formula  system  method  remark  result
a-In-Ga-O (cation ratio In:Ga = 1:5)  O atom (bonded to 1 In and 2 Ga at 1.83 to 2.20 Å), defect-free quenched configuration #7  r2SCAN  such values missed their lab check; a learned potential made the glass  quadrupole coupling C_Q of ¹⁷O 4.67 MHz; field-gradient asymmetry η 0.55
antiferrodistortive strontium titanium oxide  point defect $\mathrm{Au_{Ti}}$, charge 0, spin 1/2, about C1 symmetry, nucleus: O with 1 Ti at 1.95 Å, 1 Au at 1.99 Å and 3 Sr at 2.63 to 2.81 Å, 1.99 Å from the atom with the most spin  HSE06  this charge is never the stable one; some of the distortion may be the host's own  principal ¹⁷O hyperfine value (smallest in size) -9.36 MHz; principal ¹⁷O hyperfine value (middle in size) -9.39 MHz; principal ¹⁷O hyperfine value (largest in size) -23.2 MHz; core-polarization part of the isotropic ¹⁷O hyperfine coupling 3.29 MHz
fluorinated bixbyite In2O3(111), with 10.1 F per nm²  recoil ejection of InF from the surface, outward-normal kick to the whole InF group incl. shared ligands, 2 In-O, 3 In-F and 1 F-In bonds to the surface, In 1.32 Å below the highest atom, 1.78 nm² cell, 0 K  PBEsol on r2SCAN geometries  not checked against measurements  frozen-atom removal energy (to take neutral InF far away with every atom frozen) 9.01 eV
(110) ZnF$_2$  ligand transfer F* + SiCl3(CH3) → Cl* + SiFCl2(CH3), which hands Cl to a top Zn atom (originally bonded to 5 F), in-plane supercell area: 1.65 nm2  r2SCAN+rVV10  -  Cl-Zn distance at the transition state (a bond that the reaction forms) 2.39 Å; Si-F distance at the transition state (a bond that the reaction forms) 2.01 Å; Si-Cl distance at the transition state (a bond that the reaction breaks) 2.24 Å; lower bound on the transition state's imaginary frequency 70 cm-1
Si$_2$H$_6$ adsorbed on Ni/Si-terminated NiSi(111) precovered with 1.9 dmap per nm²  1.54 nm² cell, dmap: 1-dimethylamino-2-propoxide  rev-vdW-DF2  an adsorbed state may be short-lived; the layer has a lower arrangement that the search missed  shortest bond from adsorbate Si to surface Ni 2.32 Å; shortest bond from adsorbate Si to surface Si 2.73 Å; shortest bond from adsorbate H to surface Ni 1.58 Å; longest Si-H bond length within the adsorbate 1.71 Å; Si-Si bond length within the adsorbate 2.36 Å
otherwise H-covered Si(111)  band of the Si-Si stretch of SiH3 bonded to Si (mixed with the Si-Si stretch of SiH2 bonded to two Si; motion of the slab's own bonds; one mode per cell) at the reacting site after the step Si2H6(g) → Si2H5* + H* (at two neighbouring top atoms (bare Si and bare Si)), 1.2 nm² cell  PBEsol  not checked against measurements; the product may have lower forms; less sure, as it couples to atoms that were held; rough, from few k-points  infrared intensity (per cell, summed over both in-plane directions) 0.3 km/mol
Al$_2$O$_3$ on (0001) Al$_{0.25}$Ga$_{0.75}$N  Ga atom (bonded to 1 O at 1.88 Å, 2 N at 1.91 Å and 1 F at 1.92 Å; bonded to the added F; 0.8 Å into the Al0.25Ga0.75N from the interface at the Ga face (0001) of Al0.25Ga0.75N) at an N vacancy with added F (charge 0; 0.6 Å into the Al0.25Ga0.75N from the interface at the Ga face (0001) of Al0.25Ga0.75N) in a stack  HSE06  one small model of the interface; the glass has partly ordered  intrinsic-atomic-orbital (IAO) charge of Ga (ground state) 1.00 e
aqueous half-reaction [Cu(NH3)4(H2O)]³⁺ + H2O + e⁻ ⇌ [Cu(NH3)4(H2O)2]²⁺  -  ωB97M-V/C-PCM//B3LYP-D4 with no outer waters and a literature proton hydration energy  the same calculation in ωB97M-V/SMD missed its lab check  standard reduction potential vs SHE 2.96 V